First-principles data

At the DFT (r2SCAN) level, a neutral Se vacancy (site 2 of 3) in CdZn5S3Se3 (space group Cm) (36-atom cell) shows a calculated width of the largest electronic gap close to EF of 2.120 eV and a calculated occupied-unoccupied gap of 2.120 eV. At the hybrid DFT (HSE06) level, CoPd₃(110) (space group #123) (3.8 Å film) shows a DOS within ~0.2 eV of EF of 0.431 states/eV per atom and a maximum site-projected spin moment of 2.607 μB. At the DFT (LDA) level, an iodine atom occupying a tellurium lattice site (I_Te) (site 1 of 4) in TiMoTe₄ (space group #164) (1 in 24) shows a DOS within ~0.4 eV of EF of 0.418 states/eV per atom. At the DFT (r2SCAN) level, the (100) surface of indium phosphide (InP) (space group #136) (7.2 Å film) shows an E_vac − E_VBM of 5.5 eV. Experimentally, InP (F-43m) has an ionisation energy of 5.65 eV ((100) face, cleaned and annealed surface, UV photoemission). At the DFT (r2SCAN) level, a calcium atom occupying a zirconium lattice site (Ca_Zr) in Ruddlesden-Popper Ba₂ZrO₄ (space group #139) (1 in 5) shows a total magnetization of the cell of 2 μB and a maximum site-projected spin moment of 0.386 μB. At the rVV10 level, WMoS3Se (space group Pmn21) shows an average volume per atom of 19 Å³/atom. According to SevenNet-l3i5 (machine-learned potential), the (110) surface of VW3Cr4 (space group P4/mmm) (8.4 Å film) has a γ_surf of 3.4 J m-2. At the r²SCAN+SOC level, a neutral missing aluminum atom (V_Al) (site 3 of 3) in La₂Pt₃Al₄Sn (space group #115) (30-atom cell) shows a DOS within ~0.4 eV of EF of 0.578 states/eV per atom. According to RS-DDH, K2SrThSe4 (space group P2/m) has a calculated width of the largest electronic gap close to EF of 3.339 eV and a calculated occupied-unoccupied gap of 3.339 eV. According to DFT-PBEsol, a lutetium atom occupying a palladium lattice site (Lu_Pd) in Cu3Au-type PdCu₃ (1 in 8) has a substitution energy of 0.3 eV. According to mTASK, PtPbBi6I12 (space group R-3) has a calculated width of the largest electronic gap close to EF of 2.001 eV and a calculated occupied-unoccupied gap of 2.001 eV. According to r²SCAN+D3(BJ), a neutral calcium antisite on the selenium site (Ca_Se) (next to 3 Ca, 2 Sr and 1 Y) in SrCa₂YSe₄ (space group #10) (32-atom cell, from the pure elements) has a formation energy E_f of 8.2 eV.